Simulation summary

Compound & Space group & Case & Method & Remark & Result & expt. \\
\hline
AlCo4Sc & F-43m & Cu_Co, substituted fraction x = 1/16 & r²SCAN & - & mean density of states in a window of roughly ±0.4 eV centred on E_F 0.808 states/eV per atom; electron spin polarization in an energy window around E_F -40.03 %; highest spin magnetic moment among all atomic sites 1.741 μ_B & - \\
AuNi3C & Pm-3m & Ni_C (q = 0), supercell of 35 atoms & PBEsol & - & mean density of states in a window of roughly ±0.4 eV centred on E_F 0.811 states/eV per atom; cell spin magnetic moment 0.000 μ_B; highest spin magnetic moment among all atomic sites 0.000 μ_B & - \\
Zr5RuSb3 & P63/mcm & - & r²SCAN & - & mean density of states in a window of roughly ±0.4 eV centred on E_F 0.736 states/eV per atom & - \\
Sc4Mg5 & I4/mmm & - & PBEsol & - & mean density of states in a window of roughly ±0.4 eV centred on E_F 1.011 states/eV per atom; arithmetic mean of the Voigt and Reuss shear moduli 16.84 GPa; VRH Young's modulus 45.15 GPa; second-order elastic constant C11 87.41 GPa; second-order elastic constant C12 14.72 GPa; second-order elastic constant C13 37.81 GPa & - \\
Al3Fe2Si & Fd-3m & - & optB86b-vdW & - & mean density of states in a window of roughly ±0.4 eV centred on E_F 0.585 states/eV per atom & - \\
Mg2Si & P-62m & Al_Si (site 2 of 2), substituted fraction x = 1/18 & HSE06 & - & mean density of states in a window of roughly ±0.4 eV centred on E_F 0.153 states/eV per atom & - \\
hexagonal SnFe3 & - & - & optB88-vdW & - & mean density of states in a window of roughly ±0.4 eV centred on E_F 0.746 states/eV per atom; electron spin polarization in an energy window around E_F -21.37 %; highest spin magnetic moment among all atomic sites 2.307 μ_B & ordered moment = 2.27 μB (D0_19, for Fe, 77 K) \\
ZrOsAs & P31m & neutral C interstitial, 27-atom cell & HSE12 & - & mean density of states in a window of roughly ±0.4 eV centred on E_F 0.224 states/eV per atom & - \\
GaY2Si2 & P4/mbm & Zn_Ga, substituted fraction x = 1/6 & PBEsol & - & mean density of states in a window of roughly ±0.4 eV centred on E_F 0.346 states/eV per atom & - \\
Cr7MnW4Ge2Si2 & Fmm2 & - & HSEsol & - & mean density of states in a window of roughly ±0.4 eV centred on E_F 0.317 states/eV per atom; electron spin polarization in an energy window around E_F 12.46 %; highest spin magnetic moment among all atomic sites 3.451 μ_B & - \\
SnAuPt4 & P21/m & - & HSE12 & - & mean density of states in a window of roughly ±0.4 eV centred on E_F 0.320 states/eV per atom & - \\
SrRh2Ga2 & Cmme & Al substituting for Ga (4-fold site), 1 in 12 & r²SCAN & - & mean density of states in a window of roughly ±0.4 eV centred on E_F 0.385 states/eV per atom & - \\
NiCoTi2Si2 & Pmc21 & Co_Ni (q = 0), supercell of 24 atoms & HSE06 & doubtful: the average over energy may be far from the value at the Fermi level itself, and can even change the other way & mean density of states in a window of roughly ±0.4 eV centred on E_F 0.494 states/eV per atom & - \\
ZrNi2Si2 & I4/mmm & Ag substituting for Zr, 1 in 5 & PBEsol & - & mean density of states in a window of roughly ±0.4 eV centred on E_F 0.564 states/eV per atom & - \\
Hf3Si2 & P4/mbm & Hf_i (q = 0), supercell of 30 atoms & HSEsol & - & mean density of states in a window of roughly ±0.4 eV centred on E_F 0.366 states/eV per atom & - \\
IrSn2 & Fm-3m & Na substituting for Ir, 1 in 8 & r2SCAN+SOC & - & mean density of states in a window of roughly ±0.4 eV centred on E_F 0.354 states/eV per atom & - \\
ordered Sn1.5Si2.5GeC3 & P1 & B_C (site 4 of 6), substituted fraction x = 1/12 & LDA & - & mean density of states in a window of roughly ±0.4 eV centred on E_F 0.060 states/eV per atom & - \\
beta-AlCo & - & Hf_Al, 3.7% Hf-doped & HSE06 & - & mean density of states in a window of roughly ±0.4 eV centred on E_F 0.294 states/eV per atom & - \\
WPt6Ni & P4/mmm & neutral B interstitial, 32-atom cell & PBEsol & - & mean density of states in a window of roughly ±0.4 eV centred on E_F 0.916 states/eV per atom; electron spin polarization in an energy window around E_F -13.40 %; cell spin magnetic moment 2.386 μ_B; highest spin magnetic moment among all atomic sites 0.567 μ_B & - \\
ordered Mg0.5Cd0.5S0.75Se0.25 & P4/mmm & - & PBEsol & - & mean density of states in a window of roughly ±0.4 eV centred on E_F 0.086 states/eV per atom; arithmetic mean of the Voigt and Reuss shear moduli 42.43 GPa; VRH Young's modulus 107.9 GPa; second-order elastic constant C11 142.1 GPa; second-order elastic constant C12 46.50 GPa; second-order elastic constant C13 47.16 GPa & - \\
Fe7Pt3Ni2 & P2/m & Co substituting for Fe (site 4 of 5), 1 in 14 & HSE06 & - & mean density of states in a window of roughly ±0.4 eV centred on E_F 0.265 states/eV per atom; electron spin polarization in an energy window around E_F -38.26 %; highest spin magnetic moment among all atomic sites 3.479 μ_B & - \\
ScCuIn & P31m & neutral Cu vacancy (next to 6 In and 3 Sc), 27-atom cell & HSE03 & - & mean density of states in a window of roughly ±0.4 eV centred on E_F 0.428 states/eV per atom & - \\
InZnAg & P3m1 & V_Ag (q = 0), supercell of 27 atoms & GAM & doubtful & mean density of states in a window of roughly ±0.4 eV centred on E_F 0.336 states/eV per atom & - \\
Mn3Y3S8 & R-3m & Fe_Mn (4-fold site), substituted fraction x = 1/6 & vdW-DF2 & not the ground state & mean density of states in a window of roughly ±0.4 eV centred on E_F 0.290 states/eV per atom; electron spin polarization in an energy window around E_F 10.68 %; cell spin magnetic moment 27.3 μ_B; highest spin magnetic moment among all atomic sites 4.400 μ_B & - \\
CuSbSe & P213 & Mn_Sb, substituted fraction x = 1/8 & LDA & - & mean density of states in a window of roughly ±0.4 eV centred on E_F 0.397 states/eV per atom; electron spin polarization in an energy window around E_F -7.82 %; cell spin magnetic moment 4.657 μ_B; highest spin magnetic moment among all atomic sites 4.325 μ_B & - \\
Al4Pd3PtCa2 & P-4m2 & Ca_Al (q = 0) (site 3 of 3), supercell of 40 atoms & PBEsol & - & mean density of states in a window of roughly ±0.4 eV centred on E_F 0.468 states/eV per atom & - \\
SrFeRhAs2 & I-4m2 & - & LDA & - & mean density of states in a window of roughly ±0.4 eV centred on E_F 0.568 states/eV per atom & - \\
Ta2Ti3Ge3 & P63/mcm & V_Ge (q = 0), supercell of 32 atoms & PBEsol & - & mean density of states in a window of roughly ±0.4 eV centred on E_F 0.747 states/eV per atom & - \\
Co4IrTi & F-43m & Rh_Co, substituted fraction x = 1/16 & PBEsol & - & mean density of states in a window of roughly ±0.4 eV centred on E_F 1.271 states/eV per atom; electron spin polarization in an energy window around E_F -49.14 %; cell spin magnetic moment 22.9 μ_B; highest spin magnetic moment among all atomic sites 1.536 μ_B & - \\
GaPt2CaSi & Cmme & - & r2SCAN-L & - & mean density of states in a window of roughly ±0.4 eV centred on E_F 0.523 states/eV per atom & - \\
Ta5CN4 & P-6m2 & F substituting for N (site 2 of 2), 1 in 16 & r²SCAN & - & mean density of states in a window of roughly ±0.4 eV centred on E_F 0.208 states/eV per atom & - \\
cubic NbBaO3 & - & Sb_Nb, substituted fraction x = 1/7 & LDA & - & mean density of states in a window of roughly ±0.4 eV centred on E_F 0.223 states/eV per atom & - \\